Computed values

We ran r²SCAN on the (100) surface of KFeAgF6 (C2) (11.8 Å film) and found that its electron affinity is 7.00 eV.
When a (0 1 0)-oriented monoclinic Sr5CaO6 surface (C2/m) (film thickness 5.4 Å) is calculated with HSE, the electron affinity is 1.34 eV.
We ran rMS-RPBEl on the (10-11) surface of In2Te3 (R-3c) (12.2 Å film) and found that its electron affinity is 4.49 eV.
We ran HSE on a thin (110)-oriented layer of Cs2TlVF6 (thickness: approx. 13 Å) (remark: doubtful) and found that its electron affinity is 2.57 eV.
We ran HSE on a 2D slab of As2S2Se and found that its electron affinity is 3.27 eV.
We ran BEEF-vdW on a 2D slab of tetragonal YBiO2I2 (P4mm) (3 monolayers) (remark: doubtful) and found that its electron affinity is 4.95 eV.
When the (100) surface of Li2SrGeS4 (I-42m) (16.3 Å film) is calculated with HSE, the electron affinity is 3.84 eV.
We ran DFT-LDA on a sheet of KPb2C2O6F (P63/mmc) (1 layer) and found that its electron affinity is 2.27 eV.
We ran HSE on a (1 0 0)-oriented triclinic BaSiTe3 surface (P-1) (film thickness 16.9 Å) and found that its electron affinity is 3.27 eV.
When a (10-10)-oriented rhombohedral YScN2 surface (R-3m) (film thickness 3.8 Å) is calculated with r²SCAN, the electron affinity is 1.69 eV.
We ran r²SCAN on a (0 0 1)-oriented orthorhombic HfSn2GeO8 surface (Immm) (film thickness 10.0 Å) and found that its electron affinity is 5.72 eV.
When a (1 0 0)-oriented orthorhombic FrRb4H5 surface (Immm) (film thickness 8.5 Å) is calculated with HISS, the electron affinity is 0.69 eV.